Computed values

At the DFT (r2SCAN) level, Ba2Si5N8(1 0 0) (Pmn21) shows a surface energy σ of 1.76 J/m2. At the DFT (r2SCAN) level, ordered Hf0.5Zr0.5Fe2(2 1 0) (F-43m) shows a surface energy σ of 2.62 J/m2.